DFT results

Calculations on monoclinic PdNiGeSi (010) (P2₁/m) (6.9 Å film) with GGA-PBEsol yield a surface energy of 1.7 J/m².

With GGA-PBEsol, we obtain for trigonal InGaPSb (11-20) (P3m1) (8.4 Å film) a surface energy of 0.5 J/m².